| compound | system | method | result |
|---|---|---|---|
| gas-phase reaction Hf(CH3O)(MeCp)2(CH3) + B(OH)(OSiH3)2 → Hf(OB(OSiH3)2)(CH3O)(MeCp)2 + CH4 | second reactant: a molecular model of boron's hydroxyl; surface modeled: silica | ωB97X-D3(BJ) | H-C distance (new bond in the second product) 1.10 Å; H-C Mayer bond order (new bond in the second product) 1.00 |
| the transition state of the gas-phase protolysis Ta(CH3)3Cl2 + HCOOH → Ta(HCOO)(CH3)2Cl2 + CH4 | singlet path | ωB97X-D3(BJ) | H-C distance (forming bond) 1.49 Å; H-C Mayer bond order (forming bond) 0.35 |
| transition state for the gas-phase protolysis reaction Al(CH3)3 + HBr → Al(CH3)2Br + CH4 | via the spin-singlet route | ωB97X-D3(BJ) | H-C distance (forming bond) 1.73 Å; H-C Mayer bond order (forming bond) 0.17 |
| transition state of the gas-phase protolysis ScCp2Cl + HI → ScCpClI + CpH | via the spin-singlet route | ωB97X-D3(BJ) | H-C distance (forming bond) 1.56 Å; H-C Mayer bond order (forming bond) 0.26 |
| the gas-phase protolysis Pt(CH2CHCH2)2 + CH3C(O)OH → Pt(CH2CHCH2)(CH3C(O)O) + CH3CHCH2 | - | ωB97X-D3(BJ) | H-C distance (new bond in the second product) 1.10 Å; H-C Mayer bond order (new bond in the second product) 0.96 |
| transition state of the gas-phase protolysis Rh(EtCp)(CO)2 + CH3CH2OH → Rh(CH3CH2O)(CO)2 + EtCpH | singlet path; EtCpH: 1-ethylcyclopentadiene | ωB97X-D3(BJ) | H-C distance (forming bond) 1.27 Å; H-C Mayer bond order (forming bond) 0.61 |
| reactant complex of the gas-phase protolysis NbH3Cp2 + HCl → NbH3CpCl + CpH | 2S+1 = 1 | ωB97X-D3(BJ) | H-C distance (bond that the reaction forms) 2.75 Å; H-C Mayer bond order (bond that the reaction forms) 0.00 |
| reactant complex of the gas-phase protolysis MnCp2 + CH3C(O)OH → Mn(CH3C(O)O)Cp + CpH | sextet | ωB97X-D3(BJ) | H-C distance (bond that the reaction forms) 2.17 Å; H-C Mayer bond order (bond that the reaction forms) 0.10 |